Simulation summary

Within r2SCAN+rVV10, the Mo3Sb2Te3(2 0 1) surface (C2/m) (remark: perhaps lowered by a distortion) is found to have a surface energy per unit area of 0.20 J/m^2.
The (10-13) surface of Nb4As3Se (P-6m2) was studied in GGA-PBEsol, where its surface energy per unit area equals 1.92 J/m^2.
Within r²SCAN, the (2 1 1) facet of AcOF (actinium oxyfluoride) (F-43m) is found to have a surface energy per unit area of 1.00 J/m^2.
the Na2SnGeS3(0 0 1) surface (Cm) was studied in r²SCAN (remark: may be polar), where its surface energy per unit area equals 0.32 J/m^2.
Within r2SCAN+rVV10, the (10-1) surface of RbVCl6 (C2/c) is found to have a surface energy per unit area of 0.17 J/m^2.
Within r²SCAN, the (0 1 0) facet of Li2PtO3 (lithium platinate) (Fddd) is found to have a surface energy per unit area of 1.38 J/m^2.
Within r²SCAN, the stannite Ag2ZnSiSe4(1 1 0) surface (remark: perhaps lowered by a distortion) is found to have a surface energy per unit area of 0.36 J/m^2.
Within r²SCAN, the Sc2B2C(20-25) surface (R-3m) is found to have a surface energy per unit area of 2.19 J/m^2.
The (031) surface of SiO2 (Pm) was studied in r²SCAN (remark: may be polar), where its surface energy per unit area equals 2.23 J/m^2. Experiment gives SiO2 (amorphous) a mean surface energy of 0.27 J/m² (surface enthalpy).
The (11-23) facet of Pb2ZrTiO6 (PZT 50/50) (R3m) was studied in r²SCAN, where its surface energy per unit area equals 1.00 J/m^2.
Within r2SCAN+rVV10, the SrBe11As2P6(1 0 9) surface (I-4m2) is found to have a surface energy per unit area of 0.73 J/m^2.
the Ag2Mg5Cd3I18(1 0 1) surface (P1) was studied in r2SCAN+rVV10, where its surface energy per unit area equals 0.24 J/m^2.
The (110) surface of ZnGa2GeN4 (I-42m) was studied in r²SCAN, where its surface energy per unit area equals 1.99 J/m^2.
the HfTe(11-20) surface (P-6m2) was studied in GGA-PBEsol, where its surface energy per unit area equals 1.28 J/m^2.
Within r²SCAN, the Pb5Te4I(1 0 1) surface (I4/m) is found to have a surface energy per unit area of 0.13 J/m^2.
Within r²SCAN, the Rb6CaF8(2 1 0) surface (Fm-3m) is found to have a surface energy per unit area of 0.36 J/m^2.
Within r2SCAN+rVV10, the (210) surface of Pb2HfSe4 (Pbam) is found to have a surface energy per unit area of 0.39 J/m^2.
Within r2SCAN+rVV10, the (11-26) surface of Bi2MoTe2 (R-3m) (remark: perhaps lowered by a distortion) is found to have a surface energy per unit area of 0.65 J/m^2.
the Ta2O3F3(3 0 1) surface (I213) was studied in r²SCAN, where its surface energy per unit area equals 0.81 J/m^2.
The (312) surface of HfO2 (Pa-3) was studied in r²SCAN (remark: perhaps lowered by a distortion), where its surface energy per unit area equals 1.23 J/m^2.
Within r²SCAN, the PbTh7O16(1 1 1) surface (Fm-3m) is found to have a surface energy per unit area of 0.86 J/m^2.
The (101) surface of Na6LaSb3 (Immm) was studied in r²SCAN, where its surface energy per unit area equals 0.33 J/m^2.
Within r²SCAN, the Zr6RuAl2(20-21) surface (P-62m) is found to have a surface energy per unit area of 1.81 J/m^2.
the NaInSb4(1 0 0) surface (F222) was studied in r2SCAN+rVV10 (remark: may be polar), where its surface energy per unit area equals 0.42 J/m^2.